Simulation summary

crystal	space group	case	method	remark	result
amorphous oxide of In and Zn in the atomic ratio 1:5	-	O atom (bonded to 4 Zn; 3.28 Å from the defect) at an O vacancy holding one H (charge +1; as H on metal; the missing O was bonded to 1 In and 3 Zn; nearest metals Zn at 2.0 Å, Zn at 2.2 Å, In at 2.6 Å, Zn at 2.7 Å and Zn at 3.2 Å)	r²SCAN	such values missed their lab check; a learned potential made the glass	¹⁷O QCC (C_Q) 3.66 MHz; asymmetry η_Q of the quadrupole coupling tensor 0.24
the reaction Ti(CH3C(CH3)O)* → Ti* + CH3C(CH3)O* on Si/Ti-terminated Ti5Si3(0001)	-	-	harmonic transition-state theory on optB88-vdW//rev-vdW-DF2	the same calculation in rev-vdW-DF2 missed its lab check on barriers	log10 of the forward rate constant in s⁻¹ at 200 °C 6.3; log10 of the forward rate constant in s⁻¹ at 300 °C 7.4; log10 of the forward rate constant in s⁻¹ at 400 °C 8.1
NbSi2	P6222	Re on Si's site, rich limits set by the pure elements or spontaneous vacancies, ignoring other compounds	RPBE on r2SCAN geometries	not checked against measurements	dissolution energy of Re from bulk Re (Nb-rich) 1.62 eV; dissolution energy of Re from bulk Re (Si-rich) 2.41 eV
polar Pca2₁ phase of HfO₂ with 3.12 cat.% Si and 3.12 cat.% Ce	-	σ = 0, Hf₃₀SiCeO₆₄ SQS (one configuration), monodomain, direction 1 = longest axis, direction 3 = +P defined from the fluorite structure	r²SCAN	not checked against measurements	clamped-film piezoelectric coefficient d33,f along c -3.68 pm/V